Computed values

crystal  symmetry  case  functional  remark  result
ordered Mg0.5Zn0.5S  I-42d  -  HSE06  -  calculated direct band gap 3.891 eV
Al5 Ir1 Ti1  P4/mmm  neutral Al vacancy (V_Al) (12-fold site), 28-atom supercell, elemental reference states  r2SCAN  -  ΔE_f 1.74 eV
B1 Bi1 S4 Sr1  C2/m  -  PET-MAD-S 1.6+D3(BJ) (machine-learned potential)  without LO-TO splitting  highest Γ-point phonon frequency 913 1/cm
ordered Mn8Si0.5Ge0.5  C2/m  -  r2SCAN  -  density of electronic states g(E) within roughly 0.4 eV on either side of the Fermi level 1.124 states/eV per atom; formation energy referenced to the I4/mmm phases of Mn8Si and Mn8Ge 1.265 meV atom⁻¹